DFT (r2SCAN) predicts that Cl at the Σ5 (001) twist GB in fcc Ir (one solute atom per 0.74 nm²) (remark: this method missed its lab check) has a ΔE_seg for the most stable segregation site, bulk Ir substitutional reference (negative = attractive) of -2.05 eV.

DFT (r2SCAN) gives Cl at the coincidence-lattice interface between Ir(111) and Si-terminated 3C-SiC(111) (substituting on the most open Ir site, one solute atom per 0.77 nm², matched at 4:3 surface cells, rotated by 30°, SiC strained by 1.9% and 1.9%) (remark: not checked against measurements; an idealized interface, with no sites tried inside the SiC) a solute segregation energy, referenced to a substitutional site in bulk Ir (negative values favour segregation) of -1.48 eV.

DFT (PBEsol) predicts that W segregant at the Ti-terminated Ir(111)/TiN(111) coincidence interface (one solute atom per 1.02 nm², matched at 16:13 surface cells, rotated by 13.9°, TiN strained by 0.8% and 0.8%) (remark: not checked against measurements; an idealized interface, with no sites tried inside the TiN) has a ΔE_seg for the most stable segregation site, bulk Ir substitutional reference (negative = attractive) of 0.18 eV.

RPBE predicts that Th at the Ir/β-Si3N4 coincidence phase boundary, (111) plane of Ir against (0001) plane of β-Si3N4 (one solute atom per 1.60 nm², matched at 25:3 surface cells, rotated by 30°, Si3N4 strained by 3.2% and 3.2%) (remark: not checked against measurements; an idealized interface, with no sites tried inside the Si3N4) has a ΔE_seg for the most stable segregation site, bulk Ir substitutional reference (negative = attractive) of -5.03 eV.

RPBE predicts that Ti at the coincidence interface of Ir(111) with O-terminated α-quartz SiO2(0001) (one solute atom per 0.83 nm², matched at 13:4 surface cells, rotated by 13.9°, SiO2 strained by -0.4% and -0.4%) (remark: not checked against measurements; an idealized interface, with no sites tried inside the SiO2; the partner has distorted) has a ΔE_seg for the most stable segregation site, bulk Ir substitutional reference (negative = attractive) of -2.36 eV.

RPBE predicts that O-doped Ir(111)/bcc Ta(110) coincidence interface (one solute atom per 0.77 nm², matched at 6:5 surface cells, rotated by 19.5°, Ta strained by 0.8% and -1.3%) (remark: not checked against measurements; an idealized interface, with no sites tried inside the Ta) has a ΔE_seg for the most stable segregation site, bulk Ir substitutional reference (negative = attractive) of -5.08 eV.

r²SCAN+rVV10 gives Cl dopant at the coincidence-site-lattice interface between Ir(111) and two stacked graphene sheets (one solute atom per 0.83 nm², matched at 13:16 surface cells, rotated by 13.9°, graphene strained by -0.5% and -0.5%) (remark: not checked against measurements; an idealized interface, with no sites tried inside the graphene) a ΔE_seg for the most stable segregation site, bulk Ir substitutional reference (negative = attractive) of -4.52 eV.

DFT (r2SCAN) gives O at the Ir(111)/α-Al2O3(0001) coincidence interface with Al-terminated α-Al2O3 (one solute atom per 0.77 nm², matched at 3:1 surface cells, rotated by 30°, Al2O3 strained by -1.1% and -1.1%) (remark: not checked against measurements; an idealized interface, with no sites tried inside the Al2O3; the cell's two interfaces act on each other across the thin layer) a ΔE_seg for the most stable segregation site, bulk Ir substitutional reference (negative = attractive) of -1.75 eV.